With PBEsol ΔSCF on r2SCAN+rVV10 geometries, we obtain for a surface O atom (bonded to H and Si, and to Hf of the adsorbate; level with the adsorbate-free surface's top heavy atom) beside the adsorbed product of the step O-Hf(NEtMe)3* + Me2NNH2 → O-Hf(NEtMe)2(NHNMe2)* + HNEtMe (earlier: Hf(NEtMe)4 binds at O-H and loses NEtMe as HNEtMe) on α-cristobalite SiO₂(101) with 4.9 Q³ silanols/nm² (adsorption density 0.61 nm⁻²) (remark: its lab check passed, but had no case like this; the product may have lower forms) a core-level O 1s binding energy (from the vacuum level of the adsorbate-free surface, calibrated to one measured line) of 538.73 eV and a core-level O 1s binding-energy shift (relative to the substrate's own line) of 0.78 eV.